First-principles data

Crystal, Space group, Theory, Remark, Result
PbZn3Se3Te, P3m1, BEEF-vdW, without LO-TO splitting, highest-frequency Γ mode without LO–TO splitting 193 cm-1
HfSi5Mo2Ru4, I4/mmm, r2SCAN meta-GGA, -, E_form -0.51 eV per atom
CdHg3SeS2Te, Cm, r2SCAN+SOC, -, volume per atom 28.7 Å3/atom
Ag3As11, Cm, PET-OMat-S (machine-learned potential), without LO-TO splitting, highest-frequency Γ mode without LO–TO splitting 256 cm-1